Simulation summary

| compound | symmetry | system | method | remark | E_surf [J m⁻²] |
|---|---|---|---|---|---|
| YbZnSn(10-10) surface | #186 | 11.9 Å thick film | HSE06 | doubtful: it includes the strain energy of another functional's geometry | 1.25 |
| CoCu2Al3 | P3m1 | (11-20) surface, 6.8 Å film | HSE06 | doubtful: it includes the strain energy of another functional's geometry | 1.30 |
| PbAl2TiO6 | C2/c | (001) surface, 8.3 Å film | r²SCAN | - | 1.08 |
| Sr₃PbTe₄(110) surface | #123 | 9.8 Å thick film | r²SCAN+rVV10 | - | 0.42 |
| LiSrZnF₆(11-20) surface | #149 | 10.3 Å thick film | PBEsol | - | 0.42 |
| TaPd(110) surface | #123 | 7.9 Å thick film | MACE-MPA-0 (machine-learned potential) | - | 2.31 |
| Y₃CuGa₂Al₃(10-10) surface | #189 | 17.9 Å thick film | r²SCAN | - | 1.34 |
| CuPS(010) surface | #62 | 3.5 Å thick film | r²SCAN+rVV10 | - | 0.56 |